atomic N on AlN(0001) with OH on 75% and H2O on 25% of the top Al atoms, 1.00 adsorbates per nm² / r2SCAN+rVV10 (remark: not checked against measurements; the slab has an unscreened polarization field; the surface is metastable, as it has a lower form; at best metastable, as a reacted form is lower in r2SCAN+rVV10) / E_ads (negative for stable adsorption): -0.08 eV / adsorption energy referenced to half a gas-phase N2 molecule: 4.71 eV
SiH2I2 adsorbed on Si-terminated PtSi(011) (b < a < c) precovered with 10.1 F nm⁻², periodic surface cell of 1.58 square nanometres / rev-vdW-DF2 (remark: this method missed its lab check on clean surfaces; the surface itself rearranges; the layer rearranges into a lower form than its reference; an adsorbed state may be short-lived; it may split as it lands; the layer has a lower arrangement that the search missed; may include a further rebuilding of the surface) / adsorption energy (negative values indicate binding): -0.40 eV
trisilylamine adsorbed on hydroxylated wurtzite ZnO(0001), with 5.6 bridging OH per nm², molecularly adsorbed at 0.92 per nm² / HSE06-D3//r2SCAN+rVV10 (remark: not checked against measurements; the slab has an unscreened polarization field; at best metastable, as a reacted form is lower in r2SCAN+rVV10; a bond of the surface opens) / E_ads (negative for stable adsorption): -1.93 eV
MeCp-precovered Rh(211) (1.7 ligands/nm²) with adsorbed O3, periodic surface cell of 1.78 square nanometres / r2SCAN+rVV10//rev-vdW-DF2 (remark: the same calculation in rev-vdW-DF2 missed its lab check on clean surfaces; an adsorbed state may be short-lived; it may split as it lands; the layer has a lower arrangement that the search missed; the slab's lower magnetic state isn't used) / adsorption energy (negative values indicate binding): -3.64 eV
atomic Cl adsorbed on Si-terminated NiSi2(111) precovered with 13.0 Si per nm², periodic surface cell of 1.15 square nanometres / r2SCAN+rVV10//rev-vdW-DF2 (remark: the same calculation in rev-vdW-DF2 missed its lab check on clean surfaces) / adsorption energy (negative values indicate binding): -3.60 eV / change in adsorbate binding energy from the clean surface (positive = weakened, negative = strengthened): 0.07 eV
PH3 adsorbed on bare amorphous HfO2, coverage 0.84 per nm², intact / ωB97M-V//r2SCAN+rVV10 (remark: not checked against measurements; one small patch, and a learned potential made the glass) / E_ads (negative for stable adsorption): -1.11 eV
adsorbed CH3CH2I on Ir(111) with preadsorbed F at 11.6 atoms/nm², periodic surface cell of 1.03 square nanometres / r2SCAN+rVV10//rev-vdW-DF2 (remark: the same calculation in rev-vdW-DF2 missed its lab check on clean surfaces) / adsorption energy (negative values indicate binding): -2.72 eV / change in adsorbate binding energy from the clean surface (positive = weakened, negative = strengthened): -1.31 eV
AlCl3 adsorbate on the CoAl(110) slab with mixed Al–Co termination and a pre-existing Cl adlayer of 6.6 atoms/nm², 0.91 nm² of surface per periodic cell / optB88-vdW//rev-vdW-DF2 (remark: the same calculation in rev-vdW-DF2 missed its lab check on clean surfaces; the layer rearranges into a higher form than its reference, and a lower one may exist; an adsorbed state may be short-lived) / adsorption energy (negative values indicate binding): -0.98 eV
AlH2(acac)* on Co(0001), acac: acetylacetonate / RPBE//rev-vdW-DF2 (remark: the same calculation in rev-vdW-DF2 missed its lab check; some starts fell apart, so it may be short-lived) / adsorption energy (negative values indicate binding): 0.18 eV / ΔE_form (ref. Al(s), CH4(g), H2O(g), H2(g)): 5.37 eV
SiF2I2 adsorbed on Mo/Si-terminated tetragonal MoSi2(110) / optB88-vdW//rev-vdW-DF2 (remark: the same calculation in rev-vdW-DF2 missed its lab check) / adsorption energy (negative values indicate binding): -2.19 eV / ΔE_f [HF(g)/SiH4(g)/HI(g)/H2(g) reference]: -6.09 eV
NH2 adsorbed on a chlorinated α-Al2O3(0001) surface with 5.1 Cl per nm² in terminal sites and 5.1 OH per nm² in bridging sites, molecularly adsorbed at 0.73 per nm² / HSE06-D3//r2SCAN+rVV10 (remark: not checked against measurements; at best metastable, as a reacted form is lower in r2SCAN+rVV10) / E_ads (negative for stable adsorption): -1.19 eV
CO2 adsorbed on the clean GaAs(110) surface, molecularly adsorbed at 0.74 per nm² / HSE06-D3//r2SCAN+rVV10 (remark: the same calculation in r2SCAN+rVV10 missed its lab check) / E_ads (negative for stable adsorption): -0.32 eV
ClF3 on the (111) face of fluorinated bixbyite In2O3 with 3.4 bridging F/nm², molecularly adsorbed at 0.56 per nm² / ωB97M-V//r2SCAN+rVV10 (remark: not checked against measurements; partly dissociated, with a bond stretched by over 18%; at best metastable, as a reacted form is lower in r2SCAN+rVV10) / E_ads (negative for stable adsorption): -1.13 eV
NO adsorbed on Ru(0001) precovered with 1.3 dmpd per nm², 1.59 nm² cell, dmpd: 2,4-dimethylpentadienyl / optB88-vdW//rev-vdW-DF2 (remark: the same calculation in rev-vdW-DF2 missed its lab check on clean surfaces) / adsorption energy (negative values indicate binding): -3.00 eV
Si(OEt)4 adsorbed on GaN(0001), with NH2 on three in four of the top Ga atoms and NH3 on the rest, molecularly adsorbed at 0.95 per nm² / ωB97M-V//r2SCAN+rVV10 (remark: not checked against measurements; the slab has an unscreened polarization field) / E_ads (negative for stable adsorption): -0.96 eV
ZrCl4/TiO2-terminated tetragonal SrTiO3(001) (clean), molecularly adsorbed at 0.83 per nm² / RPBE-D3//r2SCAN+rVV10 (remark: not checked against measurements; the real surface's reconstruction is left out) / E_ads (negative for stable adsorption): -4.11 eV